DFT results

DFT-PBEsol predicts that WMoO6 (Pmma) (Pmma ordering, 33% unlike pairs) has an energy relative to the Pmma ordering with 67% unlike pairs of -0.629 meV atom⁻¹.